Calculated properties

- Si(100)-(2×1), with one NH2 and one H on each dimer, and every NH2 on the same side of the row, band of the N-H stretch of weakly hydrogen-bonded NH bonded to two Si (one mode per cell) at the reacting site after the step N-H* + SiMe3(NMe2) → N-SiMe3* + HNMe2, 1.2 nm² cell: r²SCAN+rVV10 (remark: the product may have lower forms) mean bond length ⟨r⟩ of the stretching bonds 1.022 Å, Cartesian IFC between the bonded atoms in the bond direction 38.3 eV/Å², dHB(H···N) 2.26 Å